DFT results

DFT-r2SCAN run on L10 FePt [P4/mmm], Zn substituting for Fe, 12.5% Zn finished: density of states within about 0.4 eV of the Fermi energy = 0.573 states/eV per atom, spin polarization near EF = -53.00 %, net spin magnetic moment per cell = 25.31 μ_B, largest on-site spin moment = 3.351 μ_B
DFT-r2SCAN run on Au2PdSn [I-4m2, no. 119] finished: density of states within about 0.4 eV of the Fermi energy = 0.430 states/eV per atom
AM05 run on MnTi3C2As2 [P3m1, no. 156], As_i× center, 32-atom cell finished: density of states within about 0.4 eV of the Fermi energy = 0.463 states/eV per atom, spin polarization near EF = -9.56 %, net spin magnetic moment per cell = 6.312 μ_B, largest on-site spin moment = 1.962 μ_B
DFT-PBEsol run on Cr3Si-type Nb3Rh, Sc_Nb center, 1 in 24 finished: density of states within about 0.4 eV of the Fermi energy = 0.870 states/eV per atom
r2SCAN+SOC run on HfTi2N3 [P4/nmm, no. 129], Ti_Hf× center, 48-atom cell finished: density of states within about 0.4 eV of the Fermi energy = 0.395 states/eV per atom
DFT-r2SCAN run on Ba2Zn2SiSn [P-6m2], Sr substituting for Ba, 1 in 8 finished: density of states within about 0.4 eV of the Fermi energy = 0.302 states/eV per atom
MS2 run on TaNb2W5 [Cmcm, no. 63] finished: density of states within about 0.4 eV of the Fermi energy = 0.523 states/eV per atom
DFT-r2SCAN run on MgScAu [P-62m], Ag substituting for Au (next to 3 Mg and 6 Sc), 1 in 9 finished: density of states within about 0.4 eV of the Fermi energy = 0.773 states/eV per atom